DFT results

| formula | symmetry | method | cell volume per atom [Å^3/atom] |
|---|---|---|---|
| LiAlS₂ | P-4m2 | r²SCAN | 20 |
| Ti₂O₃(OH)₂·2H₂O | C2/m | r²SCAN | 9 |
| YRh₂Zn₃ | Pma2 | PBEsol | 16 |
| CaGa | Pm-3m | r²SCAN | 24 |
| LuAg₂In | Fm-3m | r²SCAN | 20 |
| Zr₃N₂S | P6₃/mmc | r2SCAN+rVV10 | 14 |
| TlOH | P2₁ | r2SCAN+rVV10 | 16 |
| ScPoBr | Pmmn | r2SCAN+D4 | 32 |
| SrGaI₅ | I-4 | HSE06 | 46 |
| Pt₃Hg₂Tl | P6/mmm | PBEsol | 21 |
| Hf2NiP | Amm2 | PBEsol | 16 |
| Rb2PtH3Br3 | P31m | r2SCAN+rVV10 | 24 |
| LiCaCu4 | P-6m2 | PBE | 16 |
| Bi2CdS4 | Fd-3m | PBEsol | 26 |
| Mg₂Ir₅B₂As | P4/mbm | r²SCAN | 13 |
| Ta₂SiCS₄ | P-3m1 | r2SCAN+rVV10 | 17 |
| Cs2TlSbI6 | C2/m | r2SCAN+rVV10 | 47 |
| TlCrSn₂Se₆ | C2/m | r2SCAN+rVV10 | 29 |
| ordered ScBr₁.₅Cl₁.₅ | R3 | r2SCAN+D4 | 28 |
| Li3Sc6Pt4Sb7 | R3 | HSE06 | 22 |
| RbHS | P4/nmm | r²SCAN | 24 |
| BaPbO2 | C2/c | r2SCAN+rVV10 | 20 |
| Ti₃Ge₂ | P4/mbm | r²SCAN | 16 |
| RuOsAl₂ | Fm-3m | PBEsol | 13 |
| MgPtGe | F-43m | PBE | 19 |
| NaSrLaI₆ | P-31c | r²SCAN | 45 |
| ordered SrZnSb₀.₅P₁.₅ | Imm2 | r²SCAN | 23 |
| Sr₂BiTaO₆ | P2₁ | r²SCAN | 15 |
| Pb3Zr2TiO9 | P3m1 | HSE06 | 14 |
| Hg₃Ta₂O₂F₈ | P1 | r2SCAN+rVV10 | 16 |
| La₂PBr₂ | P-3m1 | optB86b-vdW | 31 |
| PtCd₂ | Fm-3m | r²SCAN | 22 |